First-principles data

formula & space group & case & theory & ratio of the best axis's peak power factor with electrons at 600 K by AMSET to the worst axis's at that doping & peak figure of merit with electrons at 600 K for an assumed lattice & electrons' deformation potential [eV] & electronic permittivity, as AMSET was given it \\
\hline
PbSn₂GeTe₄ & No. 8 & temperature: 600, carriers: electrons, doping: 19 & r2SCAN & 1.4 & 1.01 & 3.4 & 34.4 \\